DFT results

crystal	symmetry	system	theory	remark	result
HfSiO4	I41/amd	Si on Hf's site next to Si on Hf's site, charge +3, spin 3/2, about C1 symmetry, nucleus: O with 1 Si at 1.64 Å and 2 Hf at 2.15 to 2.22 Å, 4.43 Å from the atom with the most spin	HSE06	-	principal ¹⁷O hyperfine value (smallest in size) -0.03 MHz; principal ¹⁷O hyperfine value (middle in size) -0.13 MHz; principal ¹⁷O hyperfine value (largest in size) -11.6 MHz; core-polarization part of the isotropic ¹⁷O hyperfine coupling 3.09 MHz
bare TiN(100) surface	-	Cl atom (bonded to Hf, and to Ti of the surface; one of 2 alike) of intact adsorbed HfCp2Cl2, surface coverage 0.86 nm⁻²	r2SCAN on r2SCAN+rVV10 geometries	-	Bader charge of Cl (ground state) -0.72 e; Bader charge of Cl (with the core hole, counting its charge) -0.07 e; adsorbate's gain of Bader electrons with the core hole (which overstates the charge transfer) 0.75
SrTiO3(001) (tetragonal, TiO2-terminated), bare before adsorption of 2.5 HCl per nm²	-	1.21 nm² surface cell	r2SCAN+rVV10	-	mean Bader charge (added Cl bonded to 1 Ti) -0.59 e; mean Cl-Ti bond length (added Cl bonded to 1 Ti) 2.253 Å
gallium zinc oxide (amorphous, 1 Ga per 5 Zn)	-	Zn atom (bonded to 4 O; 3.19 Å from the defect) at interstitial H (charge -1; as a hydroxyl; nearest metals Zn at 2.5 Å, Zn at 2.5 Å, Zn at 2.8 Å, Zn at 2.9 Å and Ga at 3.0 Å)	r2SCAN	such values missed their lab check; a learned potential made the glass; metals trap two of the electrons, and in HSE06 such forms are almost never as stable as charge +1; includes a lasting rearrangement of the glass	quadrupole coupling C_Q of ⁶⁷Zn 5.7 MHz; field-gradient asymmetry η 0.48
the reaction Rh(acac)(cod)(g) + 1/2 CH3OH(g) → Rh(s) + cod(g) + Hacac(g) + 1/2 HCHO(g)	-	Hacac: acetylacetone (enol), acac: acetylacetonate, cod: 1,5-cyclooctadiene	rev-vdW-DF2	this method missed its lab check, putting depositions too far uphill	electronic reaction energy 0.52 eV; reaction free energy with each gas at 1 bar (200 °C) -0.50 eV; reaction free energy with each gas at 1 bar (300 °C) -0.70 eV; reaction free energy with each gas at 1 bar (400 °C) -0.88 eV
clean m-HfO2(-111)	-	Si atom (bonded to H and 3 N, and to O of the surface) of intact adsorbed SiH(NMe2)3, surface coverage 0.76 nm⁻²	r2SCAN on r2SCAN+rVV10 geometries	-	Bader charge of Si (ground state) 3.02 e; Bader charge of Si (with the core hole, counting its charge) 2.70 e; adsorbate's gain of Bader electrons with the core hole (which overstates the charge transfer) 0.31
α-GaN	-	Zn_Ga-Zn_Ga associate, charge 0, spin 1, about Cs symmetry, nucleus: Ga with 4 N at 1.92 to 1.97 Å, 3.3 Å from the atom with the most spin	PBEsol on HSE06 geometries	probably depends on the cell's size	quadrupole coupling eQVzz/h of ⁶⁹Ga -10.2 MHz; net spin on the atom (in its Voronoi cell) 0.002 electrons
AlN(0001) at 3 F per 4 top-layer Al, in which 6.0 N atoms per nm² have each been replaced by 3 F	-	1.00 nm² surface cell	r2SCAN+rVV10	a rebuilt layer, which a real surface needn't reach; the polar slab has an unscreened field	mean Bader charge before the modification (lifted surface Al bonded to 2 F of the added atoms) 2.52 e; mean Bader charge after the modification (lifted surface Al bonded to 2 F of the added atoms) 2.64 e
luzonite AlAs4Ga3	-	Li_Al, ordered alloy, chemical potentials referenced to the elemental phases	rev-vdW-DF2 with HSE06 band edges	not checked against measurements	formation energy with Fermi level in mid gap 0.91 eV; most stable charge with Fermi level in mid gap -2 e
gas-phase ion-pair formation e⁻ + VEt4 → VEt3⁺ (rearranged) + C2H5⁻ + e⁻	-	-	PBE0-D3(BJ)//ωB97X-D3(BJ)	not checked against measurements	thermochemical threshold energy at 0 K 8.53 eV
the aqueous cleavage of the Si-N bond of Si(NHSiH3)F2-NHSiH3 (a cluster model of silicon nitride) by H3PO4 with H3O⁺	-	3 further explicit waters, etchant at 1 mol/L, its parts already together, associative path	ωB97M-V/SMD//B3LYP-D4	this method missed its lab check; the vibrations don't confirm a saddle	electronic energy of the second transition state relative to the separated reactants (Si-N breaks) -43.7 kJ/mol
reaction Ru(CO)4* → Ru(CO)3* + CO* on Ru/Si-terminated CsCl-type RuSi(110) precovered with 10.3 H per nm²	-	surface cell area 0.97 nm²	RPBE//rev-vdW-DF2	the layer rearranges into a higher form than its reference, and a lower one may exist; only an estimate, as no saddle converged; the clean surface's value is doubtful	energy of the transition state less that on the clean surface, both relative to the gas 0.31 eV